Simulation summary

1. non-crystalline In–Ga–Zn oxide with [In]:[Ga]:[Zn] = 1:4:1, Ga atom (neighbours O at 1.81, 1.86, 1.86 and 1.88 Å; nearest metal Ga at 3.00 Å; 4.4 Å from the defect) at an O vacancy (charge +1; the missing O was bonded to 2 Ga and 1 Zn; nearest metals Ga at 1.7 Å, Ga at 2.5 Å, Zn at 2.6 Å, Ga at 2.9 Å and Ga at 3.5 Å): LAK on r2SCAN geometries (remark: not checked against measurements; a learned potential made the glass; it may ionize in a larger cell; the isotropic part lacks core polarization; this form is never the stable one in HSE06) ⁶⁹Ga Fermi-contact hyperfine constant 186 MHz, smallest-magnitude principal value of the ⁶⁹Ga hyperfine tensor 181 MHz, ⁶⁹Ga hyperfine tensor eigenvalue of second-largest magnitude 181 MHz, principal ⁶⁹Ga hyperfine coupling constant of largest magnitude 197 MHz
2. non-crystalline In–Ga–Zn oxide with [In]:[Ga]:[Zn] = 1:1:2, Ga atom (neighbours O at 1.82, 1.83 and 1.84 Å; nearest metal Zn at 2.82 Å; 1.81 Å from the defect) with the most spin in its sphere at an O vacancy with one H 3.4 Å away (charge 0; as H on metal; the missing O was bonded to 1 Ga and 3 Zn; the metals nearest to the vacant site are Zn at 1.8 Å, Ga at 1.8 Å, Zn at 2.9 Å, Zn at 3.4 Å and Zn at 3.4 Å): LAK on r2SCAN geometries (remark: not checked against measurements; a learned potential made the glass; the isotropic part lacks core polarization; this form is never the stable one in HSE06) ⁶⁹Ga Fermi-contact hyperfine constant 919 MHz, smallest-magnitude principal value of the ⁶⁹Ga hyperfine tensor 858 MHz, ⁶⁹Ga hyperfine tensor eigenvalue of second-largest magnitude 860 MHz, principal ⁶⁹Ga hyperfine coupling constant of largest magnitude 1039 MHz